DFT results

formula  theory  remark  distance to the nearest Ag atom (at the easiest hop's saddle) [Å]  height above the clean surface's outermost atom (at the easiest hop's saddle) [Å]  Bader charge (at the easiest hop's saddle) [e]  magnitude of its Hirshfeld spin moment (at the easiest hop's saddle) [μB]
Hf monomer on Ag(111)  r²SCAN+rVV10  functionals disagree on its spin  2.66  1.98  0.95  1.33